DFT results

the gas-phase reaction BiH2(vinyl) → BiH2 + vinyl was studied in CCSD(T)//PBE0-D3(BJ) (remark: not checked against measurements), where its enthalpy of bond dissociation at 298 K equals 235.0 kJ mol⁻¹. the gas-phase reaction BCl2I → BClI + Cl was studied in ωB97M(2)//PBE0-D3(BJ) (remark: not checked against measurements), where its enthalpy of bond dissociation at 298 K equals 491.0 kJ mol⁻¹. Within ωB97M-V//PBE0-D3(BJ), the gas-phase reaction Si(NMe2)3(NEt2) → Si(NMe2)2(NEt2) + NMe2 (remark: not checked against measurements) is found to have an enthalpy of bond dissociation at 298 K of 421.6 kJ mol⁻¹, a ΔG_rxn at 298 K and 1 bar of 356 kJ mol⁻¹, a ΔG_rxn at 500 K and 1 bar of 313 kJ mol⁻¹ and a ΔG_rxn at 700 K and 1 bar of 270 kJ mol⁻¹. the gas-phase reaction GaCl2(NSi2H6) → GaCl2 + NSi2H6 (NSi2H6: disilylamido) was studied in PBE0-D3(BJ) (remark: not checked against measurements), where its enthalpy of bond dissociation at 298 K equals 366.8 kJ mol⁻¹ and its reaction entropy change at 298 K, 1 bar equals 192 J/(mol K).